tetragonal MgZnSe2 (P-4m2), P substituting for Mg, atomically ordered alloy; r2SCAN+rVV10 with HSE06 band edges; ZPL energy for hole capture by the 0 charge state 1.76 eV; E_rel (h⁺ capture at q = 0) 0.88 eV; mean phonon energy of the q → q + 1 hole-capture transition with q = 0 12 meV; lower bound on the Huang–Rhys factor S for hole capture in charge state 0 70.2; classical nonradiative hole-trapping barrier (defect charge 0 before capture) 0.22 eV; full width at half maximum of the emission band at 300 K for hole capture at charge 0 0.51 eV
cubic InAl3As4 (P-43m), Bi substituting for Al, atomically ordered alloy; DD-RSH-CAM; no-phonon line energy for electron trapping by the defect in charge state +1 1.23 eV; E_rel (e⁻ capture at q = +1) 0.13 eV; average phonon energy ⟨ħω⟩ for electron trapping at a defect of charge +1 33 meV; lower limit of the Huang-Rhys parameter for electron capture at q = +1 3.9; classical ΔEb for nonradiative electron capture at charge +1 2.40 eV; emission peak energy for radiative electron capture in charge state +1 1.11 eV
monoclinic ZrO2, Ti at an interstitial site; DD-RSH-CAM (remark: a lower state may be missing; this method missed its lab check on levels); no-phonon line energy for electron trapping by the defect in charge state +4 3.18 eV; E_rel (e⁻ capture at q = +4) 1.23 eV; average phonon energy ⟨ħω⟩ for electron trapping at a defect of charge +4 74 meV; lower limit of the Huang-Rhys parameter for electron capture at q = +4 16.6; classical ΔEb for nonradiative electron capture at charge +4 0.77 eV; emission peak energy for radiative electron capture in charge state +4 1.95 eV
triclinic Ge4SeS3 (P-1), Ag at an interstitial site, atomically ordered alloy; r2SCAN+rVV10 with HSE06 band edges (remark: a lower state may be missing); ZPL energy for hole capture by the -1 charge state 0.93 eV; E_rel (h⁺ capture at q = -1) 0.25 eV; full width at half maximum of the emission band at 300 K for hole capture at charge -1 0.28 eV
α-MoO3, Cu at an interstitial site; hybrid DFT (HSE06) (remark: a lower state may be missing; a less sure level; this method missed its lab check on levels); ZPL energy for hole capture by the +1 charge state 2.28 eV; E_rel (h⁺ capture at q = +1) 1.08 eV; mean phonon energy of the q → q + 1 hole-capture transition with q = +1 68 meV; classical nonradiative hole-trapping barrier (defect charge +1 before capture) 0.33 eV; emission peak energy for radiative hole capture in charge state +1 1.20 eV; full width at half maximum of the emission band at 300 K for hole capture at charge +1 0.69 eV
cubic GaAl3P4 (P-43m), Nb substituting for Ga, atomically ordered alloy; r2SCAN with HSE06 band edges; no-phonon line energy for electron trapping by the defect in charge state +1 1.32 eV; E_rel (e⁻ capture at q = +1) 0.14 eV; average phonon energy ⟨ħω⟩ for electron trapping at a defect of charge +1 45 meV; lower limit of the Huang-Rhys parameter for electron capture at q = +1 3.1; classical ΔEb for nonradiative electron capture at charge +1 2.45 eV; emission bandwidth at 300 K for electron capture by a center of charge +1 0.22 eV
wurtzite BeO, Bi substituting for Be; r2SCAN with HSE06 band edges; ZPL energy for hole capture by the 0 charge state 6.40 eV; E_rel (h⁺ capture at q = 0) 1.33 eV; mean phonon energy of the q → q + 1 hole-capture transition with q = 0 90 meV; lower bound on the Huang–Rhys factor S for hole capture in charge state 0 14.9; classical nonradiative hole-trapping barrier (defect charge 0 before capture) 4.80 eV; full width at half maximum of the emission band at 300 K for hole capture at charge 0 0.84 eV
alpha-As2Te3 (C2/m), Nb on As's site, on the 4i site with 6 Te neighbours at a mean 2.87 Å; hybrid DFT (HSE06) (remark: a charge may not be stable; this method missed its lab check on levels); no-phonon line energy for electron trapping by the defect in charge state +2 0.51 eV; E_rel (e⁻ capture at q = +2) 0.30 eV; classical ΔEb for nonradiative electron capture at charge +2 0.03 eV